formula, symmetry, functional, result
Mn4Co6SiGe, Amm2, DFT-r2SCAN, average distance between Ge and its 8 nearest neighbours 2.436 Å
RuPd₃SiGe₃, "Pm, No. 6", DFT-r2SCAN, average distance between Ge and its 8 nearest neighbours 2.629 Å; average distance between Si and its 8 nearest neighbours 2.602 Å